First-principles data

[DFT-PBE] NbMoN2 (space group P-6m2): average DOS within approximately ±0.4 eV of the Fermi level = 0.453 states/eV per atom